DFT results

ScTiN2 in Pmmn; RPBE; volume: 10.7 Å³ per atom
CoCu in No. 166; EAM (force field) (remark: without LO-TO splitting); top optical phonon: 300 cm⁻¹
ordered Ge<sub>0.25</sub>Si<sub>0.75</sub> in No. 115; GGA-PBEsol; calculated smallest direct gap: 0.520 eV
WTe2, sheet; HSE06@PBE; ionization potential: 4.81 eV
MnFeP<sub>2</sub>O<sub>6</sub> in No. 8; PBEsol+U; net moment: 0.93 μB per atom
ordered Sr<sub>0.5</sub>Ca<sub>0.5</sub>O in No. 166, pressurized to 2 GPa; r²SCAN; lowest optical phonon at the zone centre (negative if imaginary): 145.8 cm⁻¹
ZrTi<sub>2</sub>N<sub>3</sub> in No. 164; LDA; calculated band gap: 0.00 eV
LiNaO in I4/mmm; GGA-PBE (remark: without LO-TO splitting); top optical phonon: 561 cm⁻¹
HfNiSi in F-43m; GGA-PBEsol; energy of formation: -0.86 eV per atom
Ti<sub>7</sub>NiSi<sub>8</sub> in No. 8, (001) biaxial strain, ε<sub>∥</sub> = -4.5%, ε<sub>⊥</sub> = 0; SevenNet-l3i5 (machine-learned potential); energy relative to the unstrained cell: 73.49 meV/atom; mean in-plane stress, positive in tension: -19.71 GPa
Al<sub>5</sub>BP<sub>6</sub> in No. 8; LDA; volume: 18.3 Å³ per atom
SnPtS3Se in P3m1, +1.6% biaxial strain in the (0001) plane, other dimensions held; GW (G0W0@PBE); calculated smallest direct gap: 1.746 eV